First-principles data

compound, symmetry, case, theory, remark, result, experiment
Mg2InBi, Pmmn, "(100) surface, 8.0 Å film", r2SCAN+D4+SOC, doubtful, density of states N(E) averaged over approximately E_F ± 0.2 eV 0.395 states/eV per atom, -
InAl3P3As, Cm, "neutral P-on-Al antisite (site 3 of 3), 48-atom cell, from the pure elements", HSE, -, E_form 3.4 eV, -
AuPdCs2O4, Amm2, "(010) surface, 13.0 Å thick layer", BLYP, doubtful: it includes the strain energy of another functional's geometry, surface energy σ 0.2 J m⁻², -
high-pressure clinoenstatite (magnesium metasilicate), C2/c, "B_{Si}, 1 of 8 replaced", r²SCAN, -, net μ_spin per cell 1 μ_B; maximum atom-resolved spin moment 0.611 μ_B, -
NiCa6As2, P-62m, "(10-10) surface, 13.6 Å thick layer", r2SCAN+rVV10, -, density of states N(E) averaged over approximately E_F ± 0.2 eV 0.450 states/eV per atom, -
Ca3Sr7, P-1, -, GAM, -, density of states N(E) averaged over approximately E_F ± 0.4 eV 1.219 states/eV per atom, -
geikielite (magnesium metatitanate), -, "Fe_{Mg}, 1 of 8 replaced", GGA-PBEsol, -, calculated largest eigenvalue gap in the neighborhood of the Fermi level 1.279 eV; calculated energy gap between occupied and unoccupied states 0.000 eV, undoped MgTiO3 (R-3): band gap 3.7 eV (298 K)
HfZr2S3Se3, -, sheet, GGA-PBEsol, -, electron affinity (EA) 5.2 eV, -
Hf3Zr3GaSb2, P-62m, -, GGA-PBEsol, -, bulk modulus B_0 127 GPa, -
PdCo2La6, P-31m, "(11-20) surface, 13.9 Å thick layer", HSE12s, -, E_vac − E_F 2.7 eV, -
TaMo2N3, P-31m, -, r²SCAN, -, density of states N(E) averaged over approximately E_F ± 0.4 eV 0.405 states/eV per atom, -
PtIn2, -, "(101) film, about 11 Å thick, with Al for the outermost In", GGA-PBEsol, -, avg. NN distance r_NN 2.642 Å; thickness t measured between outermost atomic centres 8.381 Å; distance from a substituted site to the nearest host atom in the film 2.484 Å, -
GaAlAsSb, Cm, "(010) surface, 8.0 Å film", r²SCAN, -, avg. NN distance r_NN 2.560 Å; film thickness measured between the outermost atomic centers 6.057 Å; minimum nearest-neighbour distance 2.498 Å, -
double perovskite IrLa2MgO6, -, "(010) surface, 5.6 Å thick layer", r²SCAN, -, calculated bandgap 0.5 eV, -
MgCaSbI, R-3m, "two-dimensional crystal, 1L", r2SCAN+D3(BJ)-ATM+SOC, -, electron affinity (EA) 3.5 eV, -
InGa3AsSb3, Pmm2, "neutral As-on-Sb antisite (site 3 of 3), 32-atom cell", r²SCAN, -, average displacement of first-nearest-neighbor atoms away from the defect site -0.129 Å; max. displacement of host atoms 0.146 Å, -